Simulation summary

formula, space group, theory, result
tetragonal Nb2Ni, I4/mcm, DFT-r2SCAN, elastic constant (C11) 294 GPa; elastic constant (C12) 176 GPa; elastic constant (C13) 140 GPa; elastic constant (C33) 326 GPa; elastic constant (C44) 70.2 GPa; elastic constant (C66) 45.5 GPa
triclinic C26H26O8, P-1, r2SCAN+rVV10, elastic constant (C11) 22.4 GPa; elastic constant (C12) 10.6 GPa; elastic constant (C13) 7.4 GPa; elastic constant (C22) 32.5 GPa; elastic constant (C23) 6.0 GPa; elastic constant (C33) 22.6 GPa
monoclinic Zn4MnTe5, Cm, r2SCAN+rVV10, elastic constant (C44) 25.9 GPa; elastic constant (C55) 21.8 GPa; elastic constant (C66) 16.5 GPa; elastic constant (C15) 2.5 GPa; elastic constant (C25) 5.8 GPa; elastic constant (C35) -8.2 GPa
triclinic Pd2Au2Zn5, P-1, DFT-r2SCAN, elastic constant (C44) 42.4 GPa; elastic constant (C55) 37.6 GPa; elastic constant (C66) 24.0 GPa; elastic constant (C14) -3.5 GPa; elastic constant (C15) -8.1 GPa; elastic constant (C16) 18.9 GPa
cubic Nb2CrRu, Fm-3m, DFT-r2SCAN, elastic constant (C11) 445 GPa; elastic constant (C12) 134 GPa; elastic constant (C44) 68.1 GPa
triclinic C10H15LiO2S, P-1, r2SCAN+rVV10, elastic constant (C24) 2.8 GPa; elastic constant (C25) -3.6 GPa; elastic constant (C26) 0.0 GPa; elastic constant (C34) -0.9 GPa; elastic constant (C35) 2.7 GPa; elastic constant (C36) 1.1 GPa
Mn5O9F, P1, r2SCAN+U+rVV10, elastic constant (C44) 121 GPa; elastic constant (C55) 38.6 GPa; elastic constant (C66) 35.4 GPa; elastic constant (C14) 9.5 GPa; elastic constant (C15) 10.0 GPa; elastic constant (C16) 7.2 GPa
monoclinic Pu2F5, C2/c, DFT-r2SCAN, elastic constant (C11) 163 GPa; elastic constant (C12) 60.1 GPa; elastic constant (C13) 73.6 GPa; elastic constant (C22) 116 GPa; elastic constant (C23) 67.5 GPa; elastic constant (C33) 149 GPa